Simulation summary

## Ge(110) with one H on each top Ge atom, etch step (*Ge)(*GeH)GeCl2 + Cl2(g) → (*GeH)GeCl3 + *GeCl (Cl2 breaking the Ge-Ge back bond; once the site has reacted with 1 HCl), 1.36 nm² surface cell
r²SCAN+rVV10 results
length of the new Ge-Cl bond in the product (shorter of two): 2.15 Å
length of the new Ge-Cl bond in the product (longer of two): 2.20 Å